r2SCAN+SOC run on orthorhombic Mg₃Se₂S (#71), hole transport finished: Seebeck coefficient at 900 K and a carrier concentration of 1e+18 cm⁻³ = 729 μV K⁻¹, Seebeck coefficient at 900 K and a carrier concentration of 1e+19 cm⁻³ = 531 μV K⁻¹, Seebeck coefficient at 900 K and a carrier concentration of 1e+20 cm⁻³ = 335 μV K⁻¹, Seebeck coefficient at 900 K and a carrier concentration of 1e+21 cm⁻³ = 159 μV K⁻¹
DFT-r2SCAN run on rhombohedral gold iridium sulfide AuIrS₂ (#166) finished: ΔEf = -0.44 eV/atom
DFT-r2SCAN run on Ag2SiO3 (P212121) finished: static εr = 8.9
r2SCAN+rVV10 run on monoclinic Mg(ClO₃)₂·2H₂O (#14) finished: root mean square displacement (RMSD) of Cl along the crystallographic a axis at 298 K = 0.124 Å, root-mean-square displacement of chlorine atoms along b at 298 K = 0.123 Å, Cl c-axis RMS displacement at 298 K = 0.108 Å, root mean square displacement (RMSD) of O along the crystallographic a axis at 298 K = 0.145 Å, root-mean-square displacement of oxygen atoms along b at 298 K = 0.156 Å, O c-axis RMS displacement at 298 K = 0.136 Å
r2SCAN+U run on monoclinic MnCO₃ (#13), temperature: 300 K finished: upper cut-off frequency enclosing 50% of the integrated spectral thermal conductivity κ(ω) for 100 nm grains = 91 cm-1, upper cut-off frequency enclosing 90% of the integrated spectral thermal conductivity κ(ω) for 100 nm grains = 239 cm-1
DFT-HSE06 run on monoclinic ordered CuGaSe₁.₅S₀.₅ (#5), S 2p3/2 core-level photoemission finished: VBM-referenced binding energy (BE) = 161.64 eV
DFT-r2SCAN run on Na2PdSe2 (Cmc21) finished: spontaneous polarization Ps = 7.1 μC/cm2, barrier height for polarisation switching, upper bound = 4.5 meV/atom, upper bound on the polar well depth = 4.5 meV/atom, upper bound on the ideal switching field = 7.2 MV/cm, excess energy of the non-polar reference phase over the polar crystal = 4.5 meV/atom
DFT-r2SCAN run on Y3TaO7 (Cmcm) finished: Δa/a (%) per 1% ΔV/V = 0.42, axial strain εb (%) at a volume strain of 1% = 0.32, relative change in cell parameter c (%) for a relative volume change of 1% = 0.26
r2SCAN and r2SCAN+rVV10 run on trigonal ordered CdSe₀.₅S₀.₅ (#156) (remark: signs depend on the cell's orientation) finished: r33^el = 2.50 pm/V, r13^el = -0.89 pm/V, r51^el = -0.88 pm/V, r22^el = 0.41 pm/V
r2SCAN+U run on γ-Ti₃O₅ (remark: has imaginary modes; without LO-TO splitting) finished: maximum zone-center phonon frequency (no LO-TO splitting) = 703 cm-1
DFT-PBEsol run on weberite-type Gd₃NbO₇ (#20) finished: elastic tensor component C44 = 95.6 GPa, elastic tensor component C55 = 83.1 GPa, elastic tensor component C66 = 66.6 GPa
HSE06+SOC run on Zr3Ni2Pd2Sb4 (Pm) finished: Seebeck coefficient along the maximum-conductivity direction at zero doping and T = 300 K = 12 μV K⁻¹, Seebeck coefficient along the maximum-conductivity direction at zero doping and T = 600 K = 23 μV K⁻¹, Seebeck coefficient along the maximum-conductivity direction at zero doping and T = 900 K = 25 μV K⁻¹, Seebeck coefficient S of the undoped material at 300 K along the axis of second-highest conductivity = -37 μV K⁻¹, Seebeck coefficient S of the undoped material at 600 K along the axis of second-highest conductivity = -52 μV K⁻¹, Seebeck coefficient S of the undoped material at 900 K along the axis of second-highest conductivity = -60 μV K⁻¹
r2SCAN+U run on triclinic Zn₂MnSbO₆ (#1) finished: average self-force constant of Zn = 155 N/m, average self-force constant of Mn = 292 N/m, average self-force constant of Sb = 553 N/m, average self-force constant of O = 215 N/m
r2SCAN+rVV10 and r2SCAN run on monoclinic silver indium aluminum selenide AgInAl₄Se₈ (#5) (remark: signs depend on the cell's orientation) finished: piezoelectric stress constant (e34) = -0.17 C m⁻², piezoelectric stress constant (e36) = -0.08 C m⁻²
DFT-r2SCAN run on cubic scandium indium oxide Sc₃InO (#221) finished: energy below which phonons contribute half of the electrical resistivity at 77 K = 23 meV
r2SCAN+SOC run on rhombohedral InSnSbSe (#160), mobile electrons (remark: The undoped crystal's own electrons and holes change the coefficient by 10 μV/K or more up to 10²⁰ per cm³ at 300 K, up to 10²⁰ at 600 K and up to 10²⁰ at 900 K, and the second set's often at heavier doping and lower temperature too. Those values, of which some even have their sign reversed, hang on the overlap, and on giving electrons and holes the same relaxation time. r2SCAN can close a real gap. HSE06 gives these bands no gap) finished: peak τ-scaled power factor σS²/τ at 300 K = 1.7 ×10¹⁰ W/(m K² s), peak τ-scaled power factor σS²/τ at 600 K = 5.6 ×10¹⁰ W/(m K² s), peak τ-scaled power factor σS²/τ at 900 K = 16 ×10¹⁰ W/(m K² s)
r2SCAN+U and HSE06 run on cubic Be₃Mn₄Ge₃O₁₂Se (#218) finished: ν of the strongest IR band = 766 cm-1, integrated intensity of the strongest infrared absorption band = 5931 km/mol, combined IR intensity of all vibrational modes = 14481 km/mol, highest polar LO phonon frequency = 873 cm-1
HSE06+SOC run on monoclinic Ba₂MgB₂S₆ (#12), hole transport finished: Seebeck coefficient at 300 K and a carrier concentration of 1e+18 cm⁻³ = 577 μV K⁻¹, Seebeck coefficient at 300 K and a carrier concentration of 1e+19 cm⁻³ = 379 μV K⁻¹, Seebeck coefficient at 300 K and a carrier concentration of 1e+20 cm⁻³ = 184 μV K⁻¹, Seebeck coefficient at 300 K and a carrier concentration of 1e+21 cm⁻³ = 44 μV K⁻¹
r2SCAN+rVV10 run on tetragonal GeS₂ (#137), temperature: 600 K finished: lattice thermal conductivity along the a axis within a single 100 nm grain = 13 W/(m K), intragrain lattice thermal conductivity along b for a grain size of 100 nm = 13 W/(m K), lattice thermal conductivity along the c axis within a single 100 nm grain = 0.45 W/(m K)
r2SCAN+U run on orthorhombic magnesium vanadium oxide MgV₂O₅ (#63), Mg 2p3/2 core-level photoemission finished: VBM-referenced binding energy (BE) = 50.62 eV
r2SCAN+SOC run on monoclinic Sr₂YSbO₆ (#14), mobile electrons finished: maximum PF/τ at 300 K with a Seebeck coefficient of at least 100 μV/K in magnitude = 4.2 ×10¹⁰ W/(m K² s), maximum PF/τ at 600 K with a Seebeck coefficient of at least 100 μV/K in magnitude = 27 ×10¹⁰ W/(m K² s)
r2SCAN+rVV10 and r2SCAN run on monoclinic As₂P (#8) (remark: signs depend on the cell's orientation) finished: piezoelectric stress constant (e11) = -0.09 C m⁻², piezoelectric stress constant (e12) = 0.03 C m⁻², piezoelectric stress constant (e13) = 0.01 C m⁻², piezoelectric stress constant (e15) = 0.03 C m⁻², piezoelectric stress constant (e24) = 0.00 C m⁻², piezoelectric stress constant (e26) = -0.04 C m⁻²
DFT-r2SCAN run on tetragonal NdBi₂O₄Br (#123), temperature: 300 K finished: upper cut-off frequency enclosing 50% of the integrated spectral thermal conductivity κ(ω) for 100 nm grains = 68 cm-1, upper cut-off frequency enclosing 90% of the integrated spectral thermal conductivity κ(ω) for 100 nm grains = 305 cm-1
DFT-r2SCAN run on tetragonal neodymium manganese silicide NdMn₂Si₂ (#139), Nd 3d core-level photoemission, reference: fcc neodymium, in space group 225 finished: ΔBE = 0.40 eV, initial-state contribution to the core-level shift = -0.07 eV, final-state contribution to the core-level shift = 0.47 eV